At the DFT-PBE level, tetragonal Al5P4As in I-4, No. 82 (remark: doubtful) shows an electron band mass of 0.33 m₀.

According to DFT-PBEsol, a neutral Co-on-Fe antisite in FeCo3 in P4/mmm (32-atom cell) has an average outward displacement of the defect's nearest neighbors of -0.016 Å and a greatest distance moved by any host atom of 0.026 Å.

At the DFT-PBE level, a (110) film of InP (about 12 Å thick, with As for the outermost P) shows a theoretical minimum direct energy gap of 1.063 eV.

At the DFT (LDA) level, neutral Al(Cu) in trigonal Al3CuPt in P3m1, No. 156 (30-atom cell) shows a density of states within about 0.4 eV of the Fermi energy of 0.253 states/eV per atom.

At the vdW-DF-cx level, a nanosheet of rhombohedral CdPbTe2 in R3m, No. 160 (2 layers) shows a theoretical electronic band gap of 0.8 eV.

At the DFT-PBEsol level, C(As) in trigonal AlGaNAs in P3m1, No. 156 (25% C) shows a density of states within about 0.4 eV of the Fermi energy of 0.142 states/eV per atom.

At the AM05 level, a (010) slab of orthorhombic Nb3AsP2 in Imm2, No. 44 (15.2 Å film) shows an electron work function of 4.3 eV.

At the DFT-PBE level, cubic Cr3Si in Fm-3m, No. 225 (remark: doubtful) shows a net magnetic moment μ of 0.4 μ_B/atom.